DFT results

HSE06+D3 gives P4O7Se in #2 a calculated direct gap Eg^dir of 4.76 eV, a mass density of 2.81 g cm⁻³ and an energy above the lowest-energy combination of other phases of 90 meV per atom.